Calculated properties

formula  space group  system  method  remark  result
Zr2Sn  I4/mmm  -  PET-MAD-S 1.6 (machine-learned potential)  -  bulk modulus 107 GPa
Ag5 Cu4  I4/mmm  Cu-site Ni (8-fold site), 25% Ni-doped  HSEsol  -  N(E) within ~0.4 eV of E_F 0.248 states/eV per atom
Cu1 Pd2 Zr1  Pmmn  -  PBEsol  -  N(E) within ~0.4 eV of E_F 0.427 states/eV per atom
Al1 Na1 Se2  C2/m  (001) face, 5.6 Å slab  HISS  doubtful: it includes the strain energy of another functional's geometry  E_surf 0.51 J/m2